PBE0-D3(BJ)//ωB97X-D3(BJ) predicts that the gas-phase DEA pathway from Os(OH)$_4$ to the fragment anion OH⁻ and its neutral counterpart Os(OH)$_3$ (remark: not checked against measurements; a ground state's spin is unsure) has a minimum energy thermochemically required for the reaction at 0 K of 1.50 eV.

B2GP-PLYP-D3(BJ)//ωB97X-D3(BJ) predicts that dissociative ionization of gaseous Mo(CO)3(PF3) to Mo(CO)2(PF3)⁺ + CO + 2e⁻ by electron impact (remark: not checked against measurements) has a minimum energy thermochemically required for the reaction at 0 K of 9.90 eV.

B2GP-PLYP-D3(BJ)//ωB97X-D3(BJ) predicts that the gas-phase ion-pair formation e⁻ + AlMe2(tBu) → AlMe(tBu)⁺ + CH3⁻ + e⁻ (remark: not checked against measurements) has a minimum energy thermochemically required for the reaction at 0 K of 9.43 eV.

r2SCAN-D4//ωB97X-D3(BJ) gives the gas-phase dissociative electron attachment e⁻ + 2-C4F8 → CF3CFCCF3⁻ + F (parent molecule: (E)-octafluoro-2-butene) (remark: not checked against measurements) a minimum energy thermochemically required for the reaction at 0 K of 1.81 eV.